Computed values

Formula  Symmetry  Case  Theory  Volume per atom [Å3/atom]
Al2TaNbO8  #82  -  PBE  9.8
Li2TaNbS6  R3  -1% biaxial strain in the (0001) plane  PBE  19.3